Calculated properties

[r²SCAN] Au (Fm-3m), Ge migration by the vacancy mechanism, path: the lowest for long-range travel, on Au's site, paired with a vacancy of Au (remark: a rival form or path lies close; the same calculation in PBEsol missed its lab check): migration volume ΔVm = ∂Em/∂P = 2.2 Å^3, rate of change of the diffusion barrier with equibiaxial tensile strain in the (111) plane, lowest value over orientations = -41 meV/%, dE_m/dε for in-plane biaxial strain, (111) plane (ε > 0 in tension, max. over orientations) = 30 meV/%, lowest (signed) strain coefficient of the migration energy among orientations, under uniaxial tension along [100] = -30 meV/%, maximum strain derivative of the migration barrier over orientations, uniaxial stress along [100] (tensile strain positive) = 13 meV/%
[r²SCAN] Ta (Im-3m), C migration by the interstitial mechanism, path: the lowest for long-range travel (remark: the same calculation in PBEsol missed its lab check): migration volume ΔVm = ∂Em/∂P = 1.0 Å^3, rate of change of the diffusion barrier with equibiaxial tensile strain in the (110) plane, lowest value over orientations = -39 meV/%, dE_m/dε for in-plane biaxial strain, (110) plane (ε > 0 in tension, max. over orientations) = 43 meV/%, lowest (signed) strain coefficient of the migration energy among orientations, under uniaxial tension along [100] = -40 meV/%, maximum strain derivative of the migration barrier over orientations, uniaxial stress along [100] (tensile strain positive) = 71 meV/%
[HSE06] wurtzite ZnO, migration of the Ag interstitial, path: the lowest for long-range travel within one plane, charge +1 (remark: a rival form or path lies close; not checked against measurements): migration volume ΔVm = ∂Em/∂P = 2.9 Å^3, strain derivative of the migration barrier for biaxial strain in the (001) plane (tensile positive) = -40 meV/%, change in migration barrier per unit tensile strain, uniaxial stress along [100] = -11 meV/%
[r²SCAN] diamond cubic Si, migration of the Pt interstitial, path: the lowest for long-range travel, charge 0 (remark: an unconfirmed saddle; this method missed its lab check): migration volume ΔVm = ∂Em/∂P = -5.6 Å^3, rate of change of the diffusion barrier with equibiaxial tensile strain in the (001) plane, lowest value over orientations = 37 meV/%, dE_m/dε for in-plane biaxial strain, (001) plane (ε > 0 in tension, max. over orientations) = 54 meV/%, lowest (signed) strain coefficient of the migration energy among orientations, under uniaxial tension along [110] = 7 meV/%, maximum strain derivative of the migration barrier over orientations, uniaxial stress along [110] (tensile strain positive) = 43 meV/%